First-principles data

* Mg12S10TeSe [C2]: r2SCAN meta-GGA calculated band gap 3.24 eV
* As2Se3 [P-3m1], two-dimensional structure, 2-layer slab: HSE06+D3 calculated band gap 1.06 eV; vs lab value: bulk As2Se3 (amorphous): optical gap = 1.76 eV (300 K, liquid quenched)
* AuIn [P6_3/mmc]: HSEsol calculated band gap 0.00 eV; vs lab value: AuIn (phase not stated): band gap = 0 eV (a metal, no gap)
* Ca2ZrO4 [Pbam], (100)-oriented surface, 8.5 Å thick layer: DFT (PBEsol) calculated band gap 2.50 eV
* Sr5Ca2 [C2/c], (001) surface, 15.9 Å film: DFT (PBEsol) calculated band gap 0.00 eV
* K4OBr2 [I4/mmm], (100) surface, 5.1 Å film: HSEsol+SOC calculated band gap 2.32 eV
* YRh2Zn2 [P4/mbm]: r2SCAN+D3(BJ) calculated band gap 0.00 eV
* Li5CuO4 [C2/m], (100)-oriented surface, 8.9 Å thick layer: HSEsol calculated band gap 2.41 eV